compound & space group & case & method & ionization energy [eV] \\
\hline
(100) orthorhombic Hg3SSe2 surface & Cmc21 & 19.2 Å thick film & HLE17 & 6.89 \\